First-principles data

At the PBEsol on r2SCAN+rVV10 geometries level, a free-standing (001) film of 6 cation layers cut from monoclinic (P21/c) Hf0.5Zr0.5O2 (Hf and Zr in alternate planes, with 2 × (O replaced by NH) on each face per 27 Å² cell) (remark: not checked against measurements; sensitive to the arrangement of H) shows an absolute difference in E_vac between the top and bottom surfaces of 0.40 eV. At the r2SCAN on r2SCAN+rVV10 geometries level, a free-standing (100) film of 8 cation layers cut from tetragonal (P42/nmc) ZrO2 (indexed on a 3.6 × 3.6 × 5.2 Å cell, with 1 H2O taken up on each face per 37 Å² cell) (remark: not checked against measurements; it may have no barrier to the lower form; sensitive to the arrangement of H; only metastable) shows an absolute difference in E_vac between the top and bottom surfaces of 0.01 eV. According to r2SCAN on r2SCAN+rVV10 geometries, a free-standing (001) film of 6 cation layers cut from anatase (I41/amd) TiO2 (2×2 cell, with 3 NH3 taken up on each face per 57 Å² cell) (remark: not checked against measurements; sensitive to the arrangement of H) has an absolute difference in E_vac between the top and bottom surfaces of 0.57 eV. At the HSE06 on r2SCAN+rVV10 geometries level, a slab model of the orthorhombic Pbcn HfO2 (100) surface (free-standing, 6 cation layers) (indexed in a 4.9 × 5.7 × 5.2 Å basis, double-sided H2O adsorption, 1 per side per 30 Å² cell) (remark: not checked against measurements; sensitive to the arrangement of H) shows an absolute difference in E_vac between the top and bottom surfaces of 0.00 eV and a ΔIP vs. bare film (bulk VBM reference, mean of both surfaces) of -0.58 eV. According to r2SCAN+rVV10, a free-standing (10-10) film of 12 cation layers cut from α (corundum, R-3c) Al2O3 (indexed on a 4.8 × 4.8 × 13.0 Å cell, with 6 H2O taken up on each face per 62 Å² cell) (remark: not checked against measurements; sensitive to the arrangement of H) has an absolute difference in E_vac between the top and bottom surfaces of 0.00 eV. According to r2SCAN+rVV10, an unsupported ultrathin film of rutile-phase GeO2 (P42/mnm) consisting of 4 cation planes parallel to (110) (double-sided adsorption, 1 H2O per side per (2×1) cell of 36 Å²) (remark: not checked against measurements; sensitive to the arrangement of H) has an absolute difference in E_vac between the top and bottom surfaces of 0.00 eV and a ΔIP vs. bare film (bulk VBM reference, mean of both surfaces) of -1.17 eV. According to LDA on r2SCAN+rVV10 geometries, a free-standing (001) film of 6 cation layers cut from β (C2/m) Ga2O3 (indexed on a 12.2 × 3.0 × 5.8 Å cell, 2×1 cell, with 5 H2O taken up on each face per 37 Å² cell) (remark: not checked against measurements; some molecules are loosely bound and turn easily; sensitive to the arrangement of H) has an absolute difference in E_vac between the top and bottom surfaces of 0.00 eV.